Calculated properties

When Pt substituting for Al in double perovskite Sr2AlTaO6 (space group Fm-3m) (1 in 4) is calculated with TASK (remark: doubtful), the total spin magnetic moment of the cell is 0.480 μB and the maximum site-projected spin moment is 0.321 μB. When a nanosheet of Bi₂Sb₂S₃Te₃ (space group P2/m) (layer number N = 1) is calculated with r2SCAN+D4, the conduction band minimum below the vacuum level is 4.86 eV. We ran v2-sregTM on silver incorporated on the magnesium sublattice (Ag(Mg)) in ZrMgSb₂ (space group P3̄m1) (substituted fraction x = 1/9) and found that its D(E) averaged from about 0.4 eV below to about 0.4 eV above E_F is 0.335 states/eV per atom. We ran r2SCAN+D3(BJ) on a nanosheet of VMo₂Se₅Te (space group Cm) (layer number N = 1) (remark: doubtful) and found that its ionization energy is 5.63 eV. When Ag₂YLa (space group P4/mmm) is calculated with r2SCAN, the D(E) averaged from about 0.2 eV below to about 0.2 eV above E_F is 0.773 states/eV per atom and the mean Fermi velocity ⟨v_F⟩ is 4.485 10⁵ m/s. When TiVCN (space group R3m) is calculated with HSE06, the D(E) averaged from about 0.4 eV below to about 0.4 eV above E_F is 0.366 states/eV per atom. We ran r2SCAN+SOC on Rh2Zn4GeSi (space group P-6m2) and found that its D(E) averaged from about 0.2 eV below to about 0.2 eV above E_F is 0.180 states/eV per atom. We ran HSE06 on chalcopyrite AlGaAs₂ and found that its length of lattice vector a is 5.682 Å, its lattice parameter c is 11.37 Å, its density ρ is 4.460 g cm⁻³, its mean nearest-neighbour distance is 2.460 Å and its minimum distance between any two atoms is 2.459 Å. When antimony incorporated on the sulfur sublattice (Sb(S)) in Cd₃BeS₄ (space group P4̄3m) (substituted fraction x = 1/16) is calculated with N12, the total spin magnetic moment of the cell is 1 μB and the maximum site-projected spin moment is 0.196 μB. When ZnCaPH (space group Cmc2₁) is calculated with r2SCAN, the length of lattice vector a is 4.003 Å, the unit cell dimension b is 6.930 Å, the lattice parameter c is 9.599 Å, the density ρ is 3.428 g cm⁻³, the mean nearest-neighbour distance is 2.045 Å and the P–neighbour distance averaged over the 3 closest atoms is 2.401 Å. When a neutral aluminum-on-nickel antisite (Al(Ni)) (next to 6 Al and 3 Hf) in Al₄Ni₂HfY (space group Amm2) (32 atoms per supercell) is calculated with HSE06, the D(E) averaged from about 0.4 eV below to about 0.4 eV above E_F is 0.262 states/eV per atom. We ran LDA on the (100) surface of Cu7Al3 (space group C2/m) (12.8 Å film) and found that its electron work function is 4.43 eV. When the (101) facet of ScSrAs (space group P4/nmm) (11.6 Å thick film) is calculated with LDA, the electron work function is 3.58 eV. When the (112̄0) facet of Cu₂AgSr (space group R3m) (6.4 Å thick film) is calculated with PBEsol, the computed band gap E_g is 0.00 eV. When the (100) facet of CdMgTe₂ (space group Pmn2₁) (11.4 Å thick film) is calculated with HISS, the conduction band minimum below the vacuum level is 3.24 eV. When a neutral Ga-on-Mg antisite (site 4 of 5) in Mg14GaSn (space group P4/mmm) (32-atom cell) is calculated with r2SCAN-L, the D(E) averaged from about 0.4 eV below to about 0.4 eV above E_F is 0.409 states/eV per atom. We ran r2SCAN on C substituting for N (next to 4 Al and 2 Ga) in Ga2Al5N7 (space group C2/m) (1 in 21) and found that its total spin magnetic moment of the cell is 1 μB and its maximum site-projected spin moment is 0.348 μB. When the (110) surface of Ac2Cu2O5 (space group C2/m) (7.8 Å film) is calculated with HISS (remark: doubtful: it includes the strain energy of another functional's geometry), the surface energy γ is 0.65 J m-2. We ran HSE06 on Sr substituting for Ba in BaRhCu2 (space group R3m) (1 in 8) and found that its energy of substitution is 0.00 eV. We ran r2SCAN+SOC on L12 TiPt3 (space group Pm-3m) and found that its D(E) averaged from about 0.4 eV below to about 0.4 eV above E_F is 0.647 states/eV per atom. When the (100) facet of GaCuPt₄ (space group C2/m) (16.5 Å thick film) is calculated with HSE06, the electron work function is 5.64 eV. When Mn₄TiSc (space group F4̄3m) is calculated with PBEsol+DMFT, the highest long-lived on-site d-electron moment in the paramagnetic (PM) phase is 0.798 μB and the max. instantaneous d moment is 2.212 μB. When the (100) facet of Sn₂IrRhBa (space group I4̄m2) (6.7 Å thick film) is calculated with r2SCAN, the surface energy γ is 1.07 J m-2. We ran vdW-DF2 on the (100) facet of Sn₂ZnLu (space group P4/nmm) (8.5 Å thick film) and found that its computed band gap E_g is 0.00 eV. When molybdenum incorporated on the zinc sublattice (Mo(Zn)) in ilmenite-type SnZnO₃ (substituted fraction x = 1/8) is calculated with r2SCAN, the length of lattice vector a is 5.335 Å, the lattice parameter c is 14.15 Å, the average distance from the dopant site to its 6 nearest neighbors is 2.134 Å and the per-atom volume change ΔV/V_0 is 1.981 %. We ran HSE06 on ZrSc₅Sb₆ (space group C2/m) and found that its D(E) averaged from about 0.4 eV below to about 0.4 eV above E_F is 0.229 states/eV per atom. We ran r2SCAN on Sb substituting for Si in FeSi (space group Pm-3m) (1 in 16) and found that its D(E) averaged from about 0.4 eV below to about 0.4 eV above E_F is 0.651 states/eV per atom. We ran LDA on Cd4S3Se (space group C2/m) (remark: doubtful: it includes the strain energy of another functional's geometry) and found that its ΔH_f is -0.55 eV/atom. When silicon incorporated on the nitrogen sublattice (Si(N)) (site 3 of 7) in Ga₂In₂Sc₃N₇ (space group R3m) (14.3% Si-doped) is calculated with r2SCAN+D3(BJ) (remark: doubtful), the total spin magnetic moment of the cell is 0.234 μB and the maximum site-projected spin moment is 0.049 μB. We ran SevenNet-0+D3(BJ) (machine-learned potential) on a nanosheet of kermesite (Sb₂OS₂) (layer number N = 1) (remark: doubtful) and found that its ΔH_f is -0.60 eV/atom. We ran HSE06+D3 on a nanosheet of Sb₂SeTe₂ (space group C2/m) (layer number N = 1) and found that its cleavage energy E_cl is 0.25 J m-2. When indium incorporated on the gallium sublattice (In(Ga)) (site 2 of 2) in Ga₃Sc₅N₈ (space group P2/m) (substituted fraction x = 1/6) is calculated with r2SCAN+SOC, the energy of substitution is 0.74 eV.